Simulation summary

Task: estimate the HSE06 on r2SCAN geometries result for a Ga atom (bonded to 4 O; 3.91 Å from the defect) at an O vacancy holding one H (charge -1; as H on metal; the missing O was bonded to 1 In and 2 Ga; nearest metals In at 1.6 Å, Ga at 1.7 Å, Ga at 2.0 Å, Zn at 3.4 Å and In at 3.8 Å) in amorphous In-Ga-Zn oxide (In:Ga:Zn = 1:2:1) (remark: such values missed their lab check; a learned potential made the glass; metals trap two of the electrons, and in HSE06 such forms are almost never as stable as charge +1).
Answer: quadrupole coupling C_Q of ⁷¹Ga 17.0 MHz

Task: estimate the r2SCAN+rVV10 result for an N atom (in a molecule with no bond to the surface; bonded to 2 C and Hf; one of 3 alike) of intact adsorbed HfCp(NMe2)3 on amorphous SiO2 with 4.1 OH per nm² (coverage 0.69 per nm²) (remark: one small patch, and a learned potential made the glass; the surface is metastable, as it has a lower form; at best metastable, as a reacted form is lower).
Answer: shortest bond length N-C 1.44 Å, longest bond length N-C 1.46 Å, bond length N-Hf 2.02 Å and height above the adsorbate-free surface's top heavy atom 2.9 Å

Q: What does r²SCAN give for substitutional Zn on the Ti site in amorphous TiN (mean over sites) (remark: not checked against measurements; a learned potential made the glass)?
A: The substitution energy (against bulk Zn and bulk Ti) is 3.09 eV.

Task: estimate the rev-vdW-DF2//r2SCAN+rVV10 result for the reaction SiH4(g) → SiH3* + H* (dissociative adsorption) at the two atoms of one dimer (bare Si and bare Si) on clean Si(001)-2×1, with one As atom in the nearest like top site that isn't bonded to the site (2.36 nm² cell) (remark: r2SCAN+rVV10 missed its lab check on barriers).
Answer: activation barrier (from the adsorbed state) 0.38 eV, transition-state energy (relative to the separated reactants) -0.02 eV, reverse barrier 2.07 eV and overall barrier (largest rise from any state to a later one) 0.38 eV

Q: What does harmonic transition-state theory on optB88-vdW//rev-vdW-DF2 give for the elementary step Al(CH₃)Cl₂* + * → Al(CH₃)Cl* + Cl* on Mo(110) (remark: the same calculation in rev-vdW-DF2 missed its lab check on barriers; a pose with a barely broken bond is lower; no saddle, as the path falls straight to the products; a reactant or product has no intact minimum; further bonds break past the saddle)?
A: The log10 of the backward rate constant in s⁻¹ (300 °C, per site at unit coverages) is 12.8.

Q: What does r2SCAN+rVV10 give for one tin adatom on free-standing graphene bearing a Stone-Wales defect (where it lands, in a periodic sheet of 72 atoms)?
A: The work function (on the atom's side) is 3.96 eV.

Task: estimate the r²SCAN result for a Ga atom (bonded to 4 O; 2.94 Å from the defect) at interstitial H (charge -1; as H on metal; nearest metals In at 1.8 Å, Zn at 2.7 Å, Zn at 2.7 Å, Ga at 2.9 Å and Ga at 3.3 Å) in low-density amorphous InGaZnO₄ (5.24 g/cm³) (remark: such values missed their lab check; a learned potential made the glass; usually not the lowest form at this charge).
Answer: quadrupole coupling C_Q of ⁷¹Ga 19.4 MHz and field-gradient asymmetry η 0.68

Q: What does HSE06-D3//r2SCAN+rVV10 give for tricarbonyl(2,3-dimethylbutadiene)ruthenium adsorbed on amorphous HfO2 with 6.7 OH per nm² (coverage 0.84 per nm², intact) (remark: not checked against measurements; one small patch, and a learned potential made the glass)?
A: The adsorption energy (negative if bound) is -1.31 eV.